[DFT (r2SCAN)] Hf₂YN₃ in I4/mmm, (112) surface plane: surface energy γ = 1.7 J m⁻²